First-principles data

Q: What does HSE06 give for Zn,Mo-codoped polar orthorhombic ZrO2 (Pca2₁) with 6.25% Zn and 6.25% Mo on the cation sites (σ = 0, single SQS configuration, Zr28Zn2Mo2O64) (remark: not checked against measurements)?
A: The lattice constant a is 5.302 Å, the lattice constant b is 5.039 Å and the lattice constant c is 5.078 Å.

Task: estimate the r²SCAN+rVV10 result for (Zn, Nb) co-doped BaZrO3 perovskite (1 Zn and 2 Nb on Zr sites per 8 f.u.) (most stable configuration found, fully relaxed, P4/m symmetry, pseudocubic a ≤ b ≤ c) (remark: not checked against measurements; its symmetry isn't settled).
Answer: lattice constant a 4.138 Å, lattice constant b 4.167 Å, lattice constant c 4.167 Å, volume per formula unit 71.84 Å³ and mean bond angle at the anions that join octahedra 179.6 degrees

Task: estimate the r2SCAN result for AlN in the flat-layer P6_3/mmc-type hexagonal structure (planarity imposed), with Ca on 16.7% and Ti on 16.7% of cation sites (Al32Ca8Ti8N48 SQS supercell, one configuration, coherent with wurtzite (0001) at -3% biaxial strain) (remark: not checked against measurements).
Answer: lattice constant a 3.157 Å and lattice constant c 5.560 Å

Task: estimate the PBEsol result for zinc blende AlN co-doped with 12.5% Zn and 12.5% Ge on the cation sites (σ = 0, single SQS configuration, Al36Zn6Ge6N48) (remark: not checked against measurements).
Answer: lattice constant a 4.407 Å

Q: What does r²SCAN+rVV10 give for Al0.75Sc0.25N in the flat-layer P6_3/mmc-type hexagonal structure (planarity imposed), with Zn on 8.33% and Zr on 8.33% of cation sites (σ = 0, single SQS configuration, Al28Sc12Zr4Zn4N48) (remark: not checked against measurements)?
A: The lattice constant a is 3.446 Å and the lattice constant c is 4.354 Å.

Task: estimate the r²SCAN+rVV10 result for zinc blende Al0.67Sc0.33N with Zn on 4.17% of the cation sites and Si on 4.17% of the cation sites (stress-free, one quasi-random Al28Sc16Si2Zn2N48 cell) (remark: not checked against measurements).
Answer: lattice constant a 4.529 Å

Q: What does r²SCAN+rVV10 give for perovskite SrHfO3 with 1 Ce for Hf in 8 formula units (stress-free, space group P-1, pseudocubic axes a ≤ b ≤ c) (remark: not checked against measurements)?
A: The lattice constant a is 4.098 Å, the lattice constant b is 4.103 Å, the lattice constant c is 4.105 Å, the volume per formula unit is 69.03 Å³, the mean bond angle at the anions that join octahedra is 155.7 degrees and the largest deviation of a cell angle from 90° is 0.4 degrees.

Task: estimate the r2SCAN result for ZnO (space group P63mc) (wurtzite structure, under a constant hydrostatic tension of 2 GPa).
Answer: lattice constant a 3.255 Å and lattice constant c 5.242 Å

Q: What does r2SCAN give for AlN in the flat-layer P6_3/mmc-type hexagonal structure (planarity imposed), with Be on 8.33% and Ti on 8.33% of cation sites (σ = 0, single SQS configuration, Al40Be4Ti4N48) (remark: not checked against measurements)?
A: The lattice constant a is 3.275 Å and the lattice constant c is 4.192 Å.

Task: estimate the PBEsol result for Be-alloyed rock-salt MgO containing 4 Be in place of Mg per 16 formula units (one SQS, (111) film clamped to the TiN lattice, space group P1, pseudocubic axes a ≤ b ≤ c) (remark: not checked against measurements; for one orientation of the dopants; the film keeps a shear from its dopants' order).
Answer: lattice constant a 4.179 Å, lattice constant b 4.187 Å and lattice constant c 4.212 Å

Task: estimate the r2SCAN result for layered hexagonal (held flat) ZnO with Ga on 8.33% of the cation sites and compensating vacancies on 4.17% of the cation sites (stress-free, one quasi-random Zn42Ga4O48 cell).
Answer: lattice constant a 3.415 Å and lattice constant c 4.444 Å

Task: estimate the r²SCAN+rVV10 result for S-doped layered hexagonal Zn0.67Mg0.33O, held flat, with S on 2.08% of anion sites (σ = 0, single SQS configuration, Zn32Mg16O47S) (remark: not checked against measurements).
Answer: lattice constant a 3.448 Å and lattice constant c 4.377 Å